ωB97M-V//ωB97X-D3(BJ) gives the gas-phase dissociation FeCp(SiH3)(CO)⁺ (rearranged) → FeCp(SiH3)⁺ (rearranged) + CO (remark: not checked against measurements; a ground state's spin is unsure) a D(0 K) of 1.16 eV.